Simulation summary

1. underdense amorphous InGaZnO₄ of density 5.53 g/cm³, O atom (bonded to 3 In; to 3 In and 1 Zn without the defect; 2.47 Å from the defect) at an O vacancy with one H 2.5 Å away (charge -1; as H on metal; the missing O was bonded to 4 In; the metals nearest to the vacant site are In at 1.9 Å, In at 2.0 Å, In at 2.5 Å, In at 2.7 Å and Ga at 3.6 Å): r²SCAN (remark: such values missed their lab check; a learned potential made the glass; metals trap two of the electrons, and in HSE06 such forms are almost never as stable as charge +1; includes a lasting rearrangement of the glass) quadrupole coupling C_Q of ¹⁷O -4.39 MHz, field-gradient asymmetry η 0.39
2. reaction Ni(tmeda)Cl2* + Al(CH3)3* → Ni(tmeda)Cl* + Al(CH3)3Cl* on Ni(111), tmeda: tetramethylethylenediamine: optB88-vdW//rev-vdW-DF2 (remark: this method puts whole depositions too far uphill; a bond is so stretched that an adsorbate may be little more than its pieces) reaction energy (each species adsorbed separately) -0.95 eV
3. HfF₄(100), ligand transfer F* + AlCl2(CH3) → Cl* + AlFCl(CH3), which hands Cl to a top Hf atom (originally bonded to 6 F), 1.52 nm² supercell: ωB97M-V//r²SCAN+rVV10 (remark: not checked against measurements) adsorption energy before reaction (negative if bound) -1.88 eV, reaction energy (from the separated reactants to the separated products) -0.01 eV, reaction energy (from the separated reactants to the adsorbed products, before desorption) -2.04 eV, desorption energy of the gaseous product 2.03 eV
4. amorphous-phase Ga₂O₃, reaction Ga-O + HF → Ga-F + H-O of one molecule with one Ga-O bond, for one representative 1.84 Å Ga–O bond, attacked Ga coordinated by 5 O, leaving O by 3 Ga, at 99° and 129° to the breaking bond: transition-state theory on r²SCAN+rVV10 (remark: not checked against measurements; a learned potential made the glass; other bonds change too; the search is unsure in glasses with a metal; the attacked bond doesn't fully break; no tunnelling or back reaction) log10 of the rate constant in s⁻¹ (once the molecule is beside the bond, 400 °C) 2.2, log10 of the rate per bond in s⁻¹ (in equilibrium with the gas at 1 bar, 400 °C) 0.4, log10 of the rate constant in s⁻¹ (once the molecule is beside the bond, 900 °C) 6.7, log10 of the rate per bond in s⁻¹ (in equilibrium with the gas at 1 bar, 900 °C) 2.6
5. amorphous indium zinc oxide with an atomic In:Zn ratio of 2:1, H atom (neighbours In at 1.76 Å (which has 5 O), Zn at 1.84 Å (4 O); nearest O at 2.27 and 2.52 Å) at an O vacancy holding one H (charge -1; as H on metal; the missing O was bonded to 3 In and 1 Zn; nearest metals In at 1.9 Å, In at 2.1 Å, In at 2.6 Å, Zn at 2.7 Å and In at 2.9 Å): HSE06 on r²SCAN geometries (remark: such values missed their lab check, which had only other elements; a learned potential made the glass; it may ionize in a larger cell; metals trap two of the electrons, and in HSE06 such forms are almost never as stable as charge +1) quadrupole coupling C_Q of ²H 0.052 MHz, field-gradient asymmetry η 0.34
6. amorphous 1:2:1 indium-gallium-zinc oxide, O atom (bonded to 2 Ga and 1 Zn; 3.50 Å from the defect) at an O vacancy (charge 0; the missing O was bonded to 1 In, 1 Ga and 1 Zn; nearest metals Ga at 1.7 Å, Zn at 1.7 Å, In at 2.9 Å, Ga at 3.1 Å and Ga at 3.2 Å): r²SCAN (remark: such values missed their lab check; a learned potential made the glass; includes a lasting rearrangement of the glass) quadrupole coupling C_Q of ¹⁷O 4.61 MHz, field-gradient asymmetry η 0.66
7. SiCl₄* → SiCl₃* + Cl* on the Si-terminated TaSi₂(10-12) surface with 6.5 CH₃/nm² preadsorbed, supercell area of 1.53 nm²: harmonic transition-state theory on RPBE//rev-vdW-DF2 (remark: the surface itself rearranges; the barrier may be too low, as DFT didn't follow the whole path; may be too fast, as any rise to the separated fragments isn't counted; the reactant is unbound in this method, so this means little) log10 of the forward rate constant in s⁻¹ (200 °C) -0.3, log10 of the forward rate constant in s⁻¹ (300 °C) 2.1, log10 of the forward rate constant in s⁻¹ (400 °C) 3.8
8. anatase TiO2 (I41/amd), vacancy of Ti, net spin 2 μB at charge 0 and 1 μB at charge -1, in a metastable form at charge -1: DD-r²SCAN (remark: one charge is never the lowest (negative U); such values missed their lab check) relaxation energy (charge 0, from the geometry of charge -1) 1.61 eV, Huang Rhys factor (charge 0, from the geometry of charge -1) 54, effective phonon energy (charge 0, along the 0/-1 configuration coordinate) 27 meV, effective phonon energy (charge -1, along the 0/-1 configuration coordinate) 43 meV
9. HfO₂(-111) (monoclinic), bare slab with 10.7 HCl per nm² added, recoil ejection of HCl from the surface, HCl kicked as a whole along the outward surface normal, no covalent bonds to the surface, Cl 2.95 Å below the highest atom, 1.31 nm² cell, 0 K: r²SCAN molecular dynamics (remark: not checked against measurements; may be off, as the trajectory didn't conserve energy well) outward kinetic energy left to the HCl once it has escaped (estimated after a recoil of 0.4301 eV) 0.03 eV
10. gaseous AlHCl2, name: dichlorohydridoaluminium: binary-encounter-Bethe (BEB) theory on G0W0 levels//ωB97X-D3(BJ) (remark: not checked against measurements) electron energy at the peak of the ionization cross section 65 eV
11. Si₃H₈(ads) → SiH₃SiH₂(ads) + SiH₃(ads) on NbSi₂(10-12) (Si termination, Br precoverage 6.5 nm⁻²), supercell area of 1.53 nm²: optB88-vdW//rev-vdW-DF2 (remark: the same calculation in rev-vdW-DF2 missed its lab check on clean surfaces' barriers; the surface itself rearranges; the layer rearranges into a higher form than its reference, and a lower one may exist; only an estimate, as no saddle converged; it binds differently on the clean surface; the clean surface's value is doubtful) energy of the transition state less that on the clean surface, both relative to the gas 3.07 eV
12. the reaction CHCHCHCHCCH* → CHCCHCHCHC* + H* on Cu(111): rev-vdW-DF2 (remark: not checked against measurements) reaction energy (each species adsorbed separately) -0.02 eV